Simulation summary

W4S5Se3 [Pm], Pm order with 18% unlike pairs by optB88-vdW (remark: doubtful: it includes the strain energy of another functional's geometry) => energy relative to the Pm ordering with 25% unlike pairs 2.416 meV/atom